DFT results

[DFT-PBEsol] Ni8Mg (I4/mmm): total magnetic moment per atom = 0.4 μB/atom
[DFT-PBEsol] Ru3Co4Ag (Cm, #8): total magnetic moment per atom = 0.8 μB/atom
[DFT (r2SCAN)] CrTiBr5 (Immm, #71): total magnetic moment per atom = 0.7 μB/atom
[DFT-PBEsol] Pu2SOCl2 (P-4m2, #115): total magnetic moment per atom = 1.7 μB/atom
[WC] ScMnPt2 (P4/mmm, #123), -3.6% biaxial strain in (001), no Poisson relaxation: total magnetic moment per atom = 0.9 μB/atom
[DFT (r2SCAN)] NbMnIn (P63/mmc, #194): total magnetic moment per atom = 0.9 μB/atom
[vdW-DF-C09] Fe5Si (P-62m, #189), at the lattice parameters of Ni5Si: total magnetic moment per atom = 0.7 μB/atom
[DFT (r2SCAN)] Co3PdNi4 (C2/m, #12): total magnetic moment per atom = 1.1 μB/atom
[DFT-PBEsol] PdFe15 (Pm-3m, #221): total magnetic moment per atom = 2.2 μB/atom
[mBEEF] CrNbF6 (P4/mmm), spins ferromagnetic: total magnetic moment per atom = 0.2 μB/atom
[DFT-PBEsol] ScTiMn2 (P4/mmm, #123): total magnetic moment per atom = 0.6 μB/atom
[DFT-PBEsol] U2Ir2Sn (P4/mbm, #127): total magnetic moment per atom = 0.4 μB/atom
[DFT-PBEsol] Mn2Co4SiGe (P4/mmm, #123), +1% equibiaxial strain in (001): total magnetic moment per atom = 1.2 μB/atom
[DFT (r2SCAN)] Fe2CoPt3 (Cmmm): total magnetic moment per atom = 1.6 μB/atom
[DFT (r2SCAN)] CrCoCuSn (P4/nmm, #129): total magnetic moment per atom = 1.1 μB/atom
[DFT (r2SCAN)] Fe5CoNi2 (I4/mmm, #139), +1% equibiaxial strain in (001): total magnetic moment per atom = 2.1 μB/atom
[MS0] Pd3NiAu2 (P4/mmm): total magnetic moment per atom = 0.3 μB/atom
[DFT-PBEsol] Co3Pd2Pt3 (P3m1): total magnetic moment per atom = 0.9 μB/atom
[v2-sregTM] FeRu4In5 (P4/mmm, #123): total magnetic moment per atom = 0.2 μB/atom
[DFT (r2SCAN)] Ca2CrRh3 (R-3m, #166): total magnetic moment per atom = 0.0 μB/atom
[PBEsol+SOC] NiPd3 (Cmmm, #65), at the lattice parameters of PtPd3: total magnetic moment per atom = 0.4 μB/atom
[DFT (r2SCAN)] CoFeBi2O8 (Cmmm), at 1.5 GPa: total magnetic moment per atom = 0.4 μB/atom
[vdW-DF2] RuIr2Co2 (P-3m1, #164), 120° spiral spin structure: total magnetic moment per atom = 0.0 μB/atom
[DFT (r2SCAN)] WCoPt2 (I4/mmm, #139), alternating spin-up and spin-down (001) planes: total magnetic moment per atom = 0.0 μB/atom
[DFT-PBEsol] U2NBiSe2 (P-4m2, #115): total magnetic moment per atom = 0.8 μB/atom
[DFT (r2SCAN)] MnCo4Al5 (P4/mmm, #123), at the lattice parameters of MnCo4Ga5: total magnetic moment per atom = 0.3 μB/atom
[DFT (r2SCAN)] Fe3Pd2Pt4Ni3 (P2/m, #10): total magnetic moment per atom = 1.2 μB/atom
[vdW-DF2] Pt2Co3Ni2Al7 (P2/m, #10): total magnetic moment per atom = 0.2 μB/atom
[DFT (r2SCAN)] Pd8Ni3Pt (P1, #1), uniaxial strain ∥ [100]: +1.6%, transverse dimensions constant: total magnetic moment per atom = 0.5 μB/atom
[DFT (LDA)] PtNiF2 (R-3m, #166), +3.6% equibiaxial strain in (0001): total magnetic moment per atom = 0.5 μB/atom
[DFT (LDA)] infinite-layer LaNiO2, uniaxial [001] strain of +2.4%: total magnetic moment per atom = 0.0 μB/atom
[PBEsol+SOC] NpOSe (P4/nmm, #129), uniaxial [100] strain of +0.8%: total magnetic moment per atom = 0.9 μB/atom